Simulation summary

1. amorphous LaAlO3, one Ar atom, at one cell's lowest site, centred 1.93 Å from the nearest atom of the undisturbed glass, closest contact Ar to O 2.83 Å, at rest: r2SCAN+rVV10 (remark: a learned potential made the glass; bonds of the glass change) net charge on the Ar atom by Bader partitioning -0.03 e, maximum host-atom displacement 1.70 Å, glass deformation energy E_def 0.83 eV, deformation energy E_def remaining after guest removal 0.73 eV
2. PtAl2 [Fm-3m], Ar trapped at a vacancy of Al, Ar next to 4 Pt and 6 Al: DFT (r2SCAN) QTAIM atomic charge q(Ar) -0.11 e, Ar Bader volume 17.8 Å^3